Computed values

Task: estimate the LAK + Boltzmann transport with a constant mean free path result for Heusler LiAg$_2$In (r²SCAN geometry) (remark: the same calculation in r2SCAN missed its lab check).
Answer: ordinary weak-field Hall coefficient at 295 K (negative if electron-like) 0.660 ×10⁻¹⁰ m³/C

Q: What does PBEsol + Boltzmann transport with a constant mean free path give for zeta-CoZn$_{13}$ (crystal structure from r²SCAN, lattice constants ordered c < b < a) (remark: the same calculation in r2SCAN missed its lab check)?
A: The ordinary weak-field Hall coefficient at 295 K (negative if electron-like) (averaged over directions) is 1.49 ×10⁻¹⁰ m³/C.

Q: What does LAK + Boltzmann transport with a constant relaxation time give for Sc$_2$Rh$_5$GaB$_2$ in P4/mbm (r²SCAN geometry) (remark: the same calculation in r2SCAN missed its lab check on Hall coefficients for a constant mean free path; so anisotropic that a polycrystal's value can lie far from the mean)?
A: The ordinary weak-field Hall coefficient at 295 K (negative if electron-like) (field along a) is 6.14 ×10⁻¹⁰ m³/C, the ordinary weak-field Hall coefficient at 295 K (negative if electron-like) (field along c) is 15.6 ×10⁻¹⁰ m³/C and the ordinary weak-field Hall coefficient at 295 K (negative if electron-like) (averaged over directions) is 9.30 ×10⁻¹⁰ m³/C.

Q: What does r²SCAN + Boltzmann transport with a constant relaxation time give for Pd3Bi2S2 in I213 (r2SCAN structure) (remark: this method missed its lab check on Hall coefficients for a constant mean free path)?
A: The ordinary weak-field Hall coefficient at 295 K (negative if electron-like) is 9.59 ×10⁻¹⁰ m³/C.

Task: estimate the r²SCAN + spin-orbit coupling + Boltzmann transport with a constant mean free path result for BaPb3 in R-3m (r2SCAN structure) (remark: the same calculation in r2SCAN missed its lab check; so anisotropic that a polycrystal's value can lie far from the mean).
Answer: ordinary weak-field Hall coefficient at 295 K (negative if electron-like) (field along a) -4.97 ×10⁻¹⁰ m³/C, ordinary weak-field Hall coefficient at 295 K (negative if electron-like) (field along c) -4.20 ×10⁻¹⁰ m³/C and ordinary weak-field Hall coefficient at 295 K (negative if electron-like) (averaged over directions) -4.71 ×10⁻¹⁰ m³/C

Task: estimate the HSE06 + Boltzmann transport with a constant relaxation time result for CaCuIn$_2$ in Cmcm (relaxed using the r2SCAN functional, a the shortest axis and b the longest) (remark: the same calculation in r2SCAN missed its lab check on Hall coefficients for a constant mean free path).
Answer: ordinary weak-field Hall coefficient at 295 K (negative if electron-like) (field along a) -2.58 ×10⁻¹⁰ m³/C, ordinary weak-field Hall coefficient at 295 K (negative if electron-like) (field along b) 4.92 ×10⁻¹⁰ m³/C, ordinary weak-field Hall coefficient at 295 K (negative if electron-like) (field along c) 4.10 ×10⁻¹⁰ m³/C and ordinary weak-field Hall coefficient at 295 K (negative if electron-like) (averaged over directions) 2.15 ×10⁻¹⁰ m³/C

Q: What does r²SCAN + spin-orbit coupling + Boltzmann transport with a constant mean free path give for Mg$_4$Rh$_7$As$_6$ in Im$\bar{3}$m (r²SCAN geometry) (remark: the same calculation in r2SCAN missed its lab check)?
A: The ordinary weak-field Hall coefficient at 295 K (negative if electron-like) is 4.88 ×10⁻¹⁰ m³/C.

Task: estimate the r²SCAN + spin-orbit coupling + Boltzmann transport with a constant mean free path result for A15 Nb3Si in Pm-3n (r2SCAN structure) (remark: the same calculation in r2SCAN missed its lab check; the lattice has imaginary phonons at 295 K in one or more functionals).
Answer: ordinary weak-field Hall coefficient at 295 K (negative if electron-like) 1.77 ×10⁻¹⁰ m³/C

Q: What does PBEsol + Boltzmann transport with a constant relaxation time give for cubic Laves phase MgCu$_2$ (r²SCAN geometry) (remark: the same calculation in r2SCAN missed its lab check on Hall coefficients for a constant mean free path)?
A: The ordinary weak-field Hall coefficient at 295 K (negative if electron-like) is -1.39 ×10⁻¹⁰ m³/C.

Task: estimate the PBEsol + Boltzmann transport with a constant mean free path result for MgZn2-type ZrRe$_2$ (r²SCAN geometry) (remark: the same calculation in r2SCAN missed its lab check).
Answer: ordinary weak-field Hall coefficient at 295 K (negative if electron-like) (field along a) -0.607 ×10⁻¹⁰ m³/C, ordinary weak-field Hall coefficient at 295 K (negative if electron-like) (field along c) 3.25 ×10⁻¹⁰ m³/C and ordinary weak-field Hall coefficient at 295 K (negative if electron-like) (averaged over directions) 0.681 ×10⁻¹⁰ m³/C

Q: What does r²SCAN + Boltzmann transport with a constant relaxation time give for BaCuAs in P63/mmc (r2SCAN structure) (remark: this method missed its lab check on Hall coefficients for a constant mean free path; without dispersion, so weakly bound layers or chains may lie too far apart; its Fermi surface is small, so slight doping could change this greatly; it has a gap, or nearly one, in some functional, so may be no metal; the mean Hall coefficient's sign depends on the scattering that is assumed; so anisotropic that a polycrystal's value can lie far from the mean)?
A: The ordinary weak-field Hall coefficient at 295 K (negative if electron-like) (field along a) is -24.3 ×10⁻¹⁰ m³/C, the ordinary weak-field Hall coefficient at 295 K (negative if electron-like) (field along c) is 445 ×10⁻¹⁰ m³/C and the ordinary weak-field Hall coefficient at 295 K (negative if electron-like) (averaged over directions) is 132 ×10⁻¹⁰ m³/C.

Q: What does r²SCAN + spin-orbit coupling + Boltzmann transport with a constant relaxation time give for Li$_2$Tl in Cmcm (relaxed using the r2SCAN functional, a the shortest axis and b the longest) (remark: the same calculation in r2SCAN missed its lab check on Hall coefficients for a constant mean free path)?
A: The ordinary weak-field Hall coefficient at 295 K (negative if electron-like) (field along a) is -1.75 ×10⁻¹⁰ m³/C, the ordinary weak-field Hall coefficient at 295 K (negative if electron-like) (field along b) is 0.054 ×10⁻¹⁰ m³/C, the ordinary weak-field Hall coefficient at 295 K (negative if electron-like) (field along c) is 2.03 ×10⁻¹⁰ m³/C and the ordinary weak-field Hall coefficient at 295 K (negative if electron-like) (averaged over directions) is 0.113 ×10⁻¹⁰ m³/C.